First-principles data

* LiPt (#187): PBE (remark: without LO-TO splitting) top zone-centre optical mode 419 cm⁻¹
* HfP2 (P6/mmm): MACE-MPA-0 (machine-learned potential) (remark: without LO-TO splitting) top zone-centre optical mode 273 cm⁻¹